DFT results

A Te-on-C substitution (Te_C) in 3C-silicon carbide (1 × 10²⁰ cm⁻³ defects in the +1 charge state, 1 unpaired electron each, excluding scattering by free carriers) was studied in PBEsol (partly with r2SCAN force constants) + T-matrix and Boltzmann transport (remark: the same calculation in r2SCAN missed its lab check on dopants that give free carriers; the defect's scattering is probably a little low; leaves out scattering by the defect's spin or reorientation; may not be converged in the phonon mesh), where its LTC at 300 K with the defect modelled solely by changes in interatomic force constants equals 285 W/mK.